According to DFT (PBEsol), AlNbO4 (aluminum orthoniobate) [F-43m] (P = 6 GPa) has a volume of 22.4 Å³ per atom.
According to DFT (r2SCAN), TiAgCuFr2S4 [C222] has a longest distance from S to its first shell of neighbours of 2.586 Å.
At the r²SCAN50 level, Sn3HfO8 [Pm] shows a calculated band gap of 7.29 eV.
According to hybrid DFT (HSE06), Sr4SiGeO8 [F222] (shear strain of +1.5% between the [100] and [001] directions) (remark: without LO-TO splitting) has a highest zone-center phonon frequency of 889 cm⁻¹.
According to DFT (PBEsol), CaSr2BaS4 [P2/m] (remark: without LO-TO splitting) has a highest zone-center phonon frequency of 261 cm⁻¹.
According to hybrid DFT (HSE06), Mg2Ba2Sb2O [P63/mmc] has a calculated smallest direct gap of 2.032 eV.
According to DFT (r2SCAN), Al2InN3 [P-3m1] (P = 3 GPa) has a change in volume of -1.207 %.
According to DFT (r2SCAN), SnMnBaSb [Cmcm] has a lattice constant a of 5.016 Å, a lattice constant b of 18.68 Å, a lattice constant c of 5.156 Å, a density of 5.951 g/cm³, a mean distance to the nearest neighbour of 2.987 Å and a mean distance from Ba to its 17 nearest neighbours of 3.900 Å.
According to DFT (PBEsol), ZrMoNbN3 [P3m1] has a bulk modulus of 316 GPa.
At the hybrid DFT (HSE06) level, Pt3Pd3Ag3CdIn2 [Cmm2] shows a density of states within about 0.4 eV of the Fermi level of 0.227 states/eV per atom.
At the DFT (r2SCAN) level, Sr3YAl8 [P3m1] shows a resistivity from phonons at 300 K (in the basal plane) of 30.81 μΩ cm, a resistivity from phonons at 300 K (along c) of 30.63 μΩ cm, an electron-phonon coupling constant λ of 0.442 and an electrons' mean free path at 300 K of 6.050 nm.
According to DFT (PBEsol), MoWSi2 [P21/m] has a bulk modulus of 241 GPa.
At the hybrid DFT (HSE06) level, AuZr [P4/nmm] shows a lowest optical phonon at the zone centre (negative if imaginary) of 93.84 cm⁻¹.
According to PET-MAD-S 1.6 (machine-learned potential), B4NP2As [Pm] (remark: without LO-TO splitting) has a highest zone-center phonon frequency of 904 cm⁻¹.
According to DFT (PBEsol), RbGeH3 (rubidium germyl) [P21/m] has a volume of 17.6 Å³ per atom.
According to DFT (r2SCAN), AlKRbF5 [Pmmm] (shear strain of +1.5% between the [010] and [100] directions) has a mean distance to the nearest neighbour of 2.061 Å, a shortest distance from Al to its first shell of neighbours of 1.788 Å and a longest distance from Al to its first shell of neighbours of 1.860 Å.